Computed values

Task: estimate the r2SCAN meta-GGA result for TaNb2Au2 (I4/mmm) (no spin).
Answer: ρ_calc 14.31 g/cc, cohesion energy 5.71 eV/atom and DOS at the Fermi level 0.68 per eV per atom